Computed values

When polar orthorhombic Hf0.5Zr0.5O2 whose cation sites are 3.12% Y and 3.12% Sc, with 1.56% of the O sites vacant to compensate (stress-free, one quasi-random Hf15Zr15YScO63 cell, single domain, axis 1 the long one and 3 along the polarization as counted from fluorite) is calculated with HSE06 (remark: not checked against measurements), the piezoelectric constant d33 is -1.4 pm/V, the piezoelectric constant d31 is -3.5 pm/V, the piezoelectric constant d32 is -1.8 pm/V, the piezoelectric constant d15 is -3.3 pm/V, the piezoelectric constant d24 is 6.7 pm/V and the piezoelectric constant d33,f of a clamped film (along c) is -2.92 pm/V.